Relaxed structures from a DFT study of these cases:
- an N vacancy with added H near the interface of h-BN on monolayer WSe2
- an N vacancy near the interface of h-BN on monolayer WSe2

They can include metastable forms and reference structures, such as a clean host or a free molecule. Learned potentials proposed many of the starting structures, and made any amorphous part.

A periodic cell (B84HN83Se32W16), relaxed in HSE06+D3(BJ):
216
Lattice="13.1978 0 0 0 11.4296 0 0 0 16.7688" pbc="T T T"
Se 0.561 2.067 1.587
Se 3.858 2.063 1.592
Se 7.154 2.062 1.585
Se 10.457 2.066 1.589
Se 2.206 4.924 1.589
Se 5.498 4.93 1.587
Se 8.802 4.921 1.585
Se 12.103 4.927 1.586
Se 0.563 7.781 1.587
Se 3.859 7.784 1.591
Se 7.157 7.779 1.59
Se 10.457 7.783 1.582
Se 2.208 10.643 1.592
Se 5.503 10.636 1.592
Se 8.797 10.647 1.584
Se 12.11 10.643 1.582
W 2.207 1.116 3.24
W 5.509 1.112 3.239
W 8.806 1.117 3.236
W 12.109 1.115 3.236
W 0.557 3.973 3.234
W 3.855 3.971 3.238
W 7.148 3.968 3.228
W 10.455 3.971 3.236
W 2.21 6.829 3.239
W 5.507 6.83 3.239
W 8.809 6.826 3.235
W 12.11 6.832 3.231
W 0.557 9.687 3.236
W 3.855 9.687 3.242
W 7.156 9.686 3.238
W 10.455 9.698 3.222
Se 0.557 2.07 4.888
Se 3.858 2.065 4.888
Se 7.157 2.069 4.886
Se 10.457 2.066 4.886
Se 2.204 4.922 4.886
Se 5.504 4.925 4.885
Se 8.79 4.912 4.873
Se 12.108 4.928 4.88
Se 0.558 7.78 4.885
Se 3.859 7.781 4.89
Se 7.161 7.778 4.886
Se 10.463 7.801 4.861
Se 2.203 10.642 4.888
Se 5.506 10.637 4.889
Se 8.808 10.643 4.882
Se 12.101 10.639 4.881
H 10.171 5.851 6.821
B 10.424 6.622 7.691
N 11.793 6.798 8.088
N 9.446 7.587 8.115
B 12.675 5.684 8.235
B 12.267 8.14 8.248
N 4.23 0.213 8.297
N 10.826 0.228 8.317
B 7.046 0.737 8.319
B 0.452 0.788 8.315
N 8.459 1.002 8.326
N 1.867 1.05 8.3
B 4.691 1.578 8.313
B 11.285 1.591 8.341
N 6.11 1.837 8.322
N 12.69 1.878 8.332
B 2.317 2.418 8.31
N 3.746 2.675 8.327
B 6.595 3.194 8.345
B 13.104 3.257 8.334
N 1.349 3.507 8.31
B 4.239 4.029 8.334
B 1.859 4.854 8.31
N 3.29 5.113 8.32
B 6.203 5.627 8.335
N 0.91 5.937 8.293
N 7.668 5.868 8.342
B 3.792 6.463 8.311
N 5.229 6.716 8.308
B 1.41 7.293 8.31
B 8.059 7.266 8.252
N 2.836 7.552 8.313
B 5.674 8.085 8.316
N 7.091 8.348 8.322
N 0.48 8.398 8.335
B 3.3 8.917 8.318
B 9.906 8.937 8.263
N 4.718 9.176 8.308
N 11.318 9.223 8.258
B 7.541 9.718 8.327
B 0.944 9.759 8.334
N 2.358 10.017 8.331
N 8.952 10.005 8.347
B 5.174 10.543 8.303
B 11.781 10.579 8.299
N 6.588 10.806 8.315
N 13.194 10.853 8.318
B 2.815 11.382 8.307
B 9.417 11.361 8.332
B 8.925 2.345 8.364
N 10.323 2.665 8.385
N 8.016 3.45 8.371
B 10.636 4.064 8.423
N 5.669 4.288 8.35
N 12.101 4.351 8.352
B 8.638 4.742 8.413
B 4.231 0.214 11.643
B 10.83 0.214 11.64
N 0.461 0.759 11.641
N 7.059 0.758 11.647
B 1.875 1.031 11.642
B 8.473 1.03 11.649
N 4.703 1.575 11.646
N 11.302 1.575 11.647
B 6.117 1.847 11.649
B 12.716 1.848 11.643
N 2.346 2.392 11.642
B 3.76 2.664 11.645
B 10.359 2.664 11.649
N 13.187 3.208 11.64
B 1.403 3.48 11.64
N 4.231 4.024 11.645
N 10.83 4.024 11.643
B 5.646 4.297 11.647
B 12.244 4.297 11.636
N 1.875 4.841 11.637
N 8.473 4.84 11.644
B 3.289 5.113 11.641
B 9.888 5.113 11.633
N 6.117 5.657 11.642
N 12.716 5.657 11.627
B 0.932 5.93 11.631
B 7.531 5.93 11.638
N 3.76 6.474 11.64
N 10.359 6.473 11.618
B 5.174 6.746 11.64
B 11.772 6.745 11.618
N 1.403 7.29 11.631
N 8.003 7.29 11.629
B 2.817 7.562 11.636
B 9.417 7.561 11.62
N 5.646 8.106 11.638
N 12.244 8.106 11.617
B 0.46 8.378 11.626
B 7.06 8.378 11.633
N 3.289 8.923 11.638
N 9.888 8.922 11.62
B 4.703 9.195 11.639
B 11.302 9.194 11.621
N 0.932 9.739 11.633
N 7.531 9.739 11.635
B 2.346 10.011 11.638
B 8.945 10.011 11.632
N 5.174 10.556 11.642
N 11.773 10.555 11.632
B 6.588 10.827 11.642
B 13.187 10.828 11.635
N 2.817 11.372 11.641
N 9.416 11.372 11.641
N 8.945 2.391 11.652
N 6.588 3.208 11.651
B 8.002 3.48 11.651
N 10.362 2.663 14.949
N 12.248 4.293 14.948
N 0.464 8.377 14.945
N 7.063 8.377 14.948
B 0.936 9.737 14.95
N 8.949 10.008 14.948
N 4.234 0.213 14.979
N 10.833 0.213 14.976
B 0.464 0.757 14.972
B 7.063 0.757 14.975
N 1.878 1.029 14.982
N 8.477 1.029 14.982
B 4.705 1.573 14.966
B 11.304 1.573 14.963
N 6.119 1.845 14.968
N 12.718 1.845 14.966
B 2.35 2.39 14.972
B 8.949 2.39 14.971
N 3.763 2.663 14.952
B 6.591 3.205 14.966
B 13.19 3.205 14.963
N 1.407 3.478 14.977
N 8.005 3.478 14.978
B 4.235 4.022 14.954
B 10.834 4.022 14.951
N 5.649 4.293 14.952
B 1.878 4.839 14.975
B 8.477 4.839 14.975
N 3.293 5.111 14.967
N 9.892 5.111 14.964
B 6.12 5.654 14.972
B 12.719 5.654 14.967
N 0.935 5.927 14.975
N 7.534 5.927 14.977
B 3.763 6.472 14.973
B 10.362 6.472 14.968
N 5.178 6.744 14.982
N 11.777 6.744 14.975
B 1.406 7.288 14.961
B 8.005 7.288 14.961
N 2.82 7.56 14.965
N 9.419 7.56 14.961
B 5.649 8.105 14.97
B 12.248 8.105 14.965
B 3.292 8.92 14.964
B 9.891 8.92 14.959
N 4.706 9.193 14.977
N 11.305 9.193 14.971
B 7.535 9.737 14.952
N 2.35 10.008 14.95
B 5.178 10.554 14.977
B 11.777 10.554 14.972
N 6.593 10.826 14.967
N 13.191 10.826 14.963
B 2.821 11.369 14.972
B 9.42 11.369 14.97

A periodic cell (B84N84Se32W16), relaxed in r2SCAN+rVV10:
216
Lattice="13.1978 0 0 0 11.4296 0 0 0 16.7688" pbc="T T T"
Se 1.512 2.714 1.575
Se 4.808 2.716 1.574
Se 8.11 2.714 1.575
Se 11.407 2.716 1.574
Se 3.157 5.577 1.575
Se 6.455 5.571 1.575
Se 9.756 5.577 1.575
Se 13.054 5.571 1.575
Se 1.509 8.431 1.574
Se 4.811 8.429 1.575
Se 8.108 8.431 1.574
Se 11.41 8.429 1.575
Se 3.155 11.285 1.575
Se 6.456 11.292 1.575
Se 9.754 11.285 1.575
Se 13.055 11.292 1.575
W 3.161 1.761 3.24
W 6.459 1.766 3.24
W 9.76 1.761 3.24
W 13.058 1.766 3.24
W 1.509 4.62 3.24
W 4.806 4.62 3.24
W 8.108 4.62 3.24
W 11.405 4.62 3.24
W 3.16 7.48 3.24
W 6.46 7.476 3.24
W 9.758 7.48 3.24
W 13.059 7.476 3.24
W 1.507 10.335 3.24
W 4.808 10.335 3.24
W 8.106 10.335 3.24
W 11.407 10.335 3.24
Se 1.512 2.714 4.905
Se 4.808 2.716 4.906
Se 8.111 2.715 4.905
Se 11.407 2.716 4.906
Se 3.157 5.577 4.905
Se 6.455 5.571 4.905
Se 9.756 5.577 4.905
Se 13.054 5.571 4.905
Se 1.509 8.431 4.906
Se 4.811 8.429 4.905
Se 8.108 8.431 4.906
Se 11.41 8.429 4.905
Se 3.155 11.285 4.905
Se 6.457 11.292 4.905
Se 9.755 11.285 4.905
Se 13.055 11.292 4.905
N 1.607 0.848 8.345
N 8.205 0.848 8.344
N 5.849 1.664 8.344
N 12.448 1.664 8.344
N 3.491 2.48 8.348
N 10.09 2.48 8.347
N 5.377 4.114 8.345
N 11.976 4.114 8.345
N 4.906 6.563 8.345
N 11.505 6.563 8.345
N 2.55 7.379 8.344
N 9.149 7.379 8.344
N 0.192 8.195 8.348
N 6.791 8.195 8.348
N 2.078 9.829 8.345
N 8.677 9.829 8.345
N 3.964 0.032 8.366
N 10.563 0.032 8.366
B 0.192 0.575 8.353
B 6.791 0.575 8.353
B 4.435 1.392 8.351
B 11.034 1.392 8.351
B 2.077 2.209 8.354
B 8.676 2.209 8.354
B 6.32 3.025 8.351
B 12.919 3.025 8.352
N 1.135 3.298 8.37
N 7.734 3.298 8.37
B 3.963 3.841 8.354
B 10.562 3.841 8.354
B 1.607 4.658 8.372
B 8.206 4.658 8.372
N 3.021 4.929 8.372
N 9.62 4.929 8.371
B 5.849 5.474 8.351
B 12.448 5.474 8.351
N 0.665 5.747 8.366
N 7.264 5.747 8.365
B 3.492 6.29 8.353
B 10.091 6.29 8.353
B 1.135 7.107 8.351
B 7.734 7.107 8.351
B 5.377 7.924 8.354
B 11.976 7.924 8.354
B 3.021 8.74 8.352
B 9.62 8.74 8.352
N 4.434 9.012 8.37
N 11.033 9.012 8.37
B 0.664 9.556 8.354
B 7.263 9.556 8.354
B 4.906 10.372 8.372
B 11.505 10.372 8.372
N 6.32 10.644 8.372
N 12.919 10.644 8.372
B 2.55 11.189 8.351
B 9.149 11.189 8.351
B 3.961 0.035 11.625
B 10.56 0.035 11.625
N 0.19 0.579 11.625
N 6.789 0.579 11.625
B 1.604 0.851 11.625
B 8.203 0.851 11.625
N 4.432 1.395 11.625
N 11.031 1.395 11.625
B 5.846 1.668 11.625
B 12.445 1.668 11.625
N 2.075 2.212 11.625
N 8.674 2.212 11.625
B 3.489 2.484 11.625
B 10.088 2.484 11.625
N 6.317 3.028 11.625
N 12.916 3.028 11.625
B 1.133 3.3 11.625
B 7.732 3.3 11.625
N 3.961 3.845 11.625
N 10.56 3.845 11.625
B 5.375 4.117 11.625
B 11.974 4.117 11.625
N 1.604 4.661 11.625
N 8.203 4.661 11.624
B 3.018 4.933 11.625
B 9.617 4.933 11.624
N 5.846 5.477 11.625
N 12.445 5.477 11.625
B 0.661 5.75 11.625
B 7.26 5.75 11.625
N 3.489 6.294 11.625
N 10.088 6.294 11.624
B 4.904 6.566 11.625
B 11.502 6.566 11.625
N 1.133 7.11 11.625
N 7.732 7.11 11.625
B 2.547 7.382 11.625
B 9.146 7.382 11.625
N 5.375 7.926 11.625
N 11.974 7.926 11.625
B 0.19 8.199 11.625
B 6.789 8.199 11.625
N 3.018 8.743 11.625
N 9.617 8.743 11.625
B 4.432 9.015 11.625
B 11.031 9.015 11.625
N 0.661 9.559 11.625
N 7.26 9.559 11.625
B 2.075 9.832 11.625
B 8.674 9.832 11.625
N 4.903 10.376 11.625
N 11.502 10.376 11.625
B 6.317 10.648 11.625
B 12.916 10.648 11.625
N 2.547 11.192 11.625
N 9.146 11.192 11.625
N 3.965 0.032 14.884
N 10.563 0.032 14.884
B 0.193 0.575 14.896
B 6.792 0.575 14.896
N 1.607 0.848 14.905
N 8.206 0.848 14.905
B 4.435 1.392 14.899
B 11.034 1.392 14.898
N 5.849 1.664 14.905
N 12.448 1.664 14.905
B 2.078 2.209 14.895
B 8.677 2.209 14.895
N 3.492 2.481 14.902
N 10.091 2.481 14.902
B 6.321 3.025 14.898
B 12.919 3.025 14.898
N 1.135 3.298 14.879
N 7.734 3.298 14.879
B 3.963 3.841 14.896
B 10.562 3.841 14.895
N 5.378 4.114 14.905
N 11.977 4.114 14.904
B 1.607 4.658 14.877
B 8.206 4.658 14.877
N 3.021 4.929 14.878
N 9.62 4.929 14.878
B 5.85 5.475 14.898
B 12.449 5.475 14.898
N 0.665 5.747 14.884
N 7.264 5.747 14.884
B 3.492 6.29 14.896
B 10.091 6.29 14.896
N 4.906 6.563 14.905
N 11.505 6.563 14.905
B 1.136 7.107 14.898
B 7.735 7.107 14.898
N 2.55 7.379 14.905
N 9.149 7.379 14.905
B 5.377 7.924 14.895
B 11.976 7.924 14.895
N 0.192 8.195 14.902
N 6.791 8.195 14.902
B 3.021 8.74 14.898
B 9.62 8.74 14.898
N 4.434 9.013 14.879
N 11.033 9.013 14.879
B 0.664 9.556 14.896
B 7.263 9.556 14.896
N 2.078 9.829 14.905
N 8.677 9.829 14.905
B 4.907 10.373 14.877
B 11.505 10.373 14.877
N 6.32 10.644 14.878
N 12.919 10.644 14.878
B 2.55 11.189 14.898
B 9.149 11.189 14.898
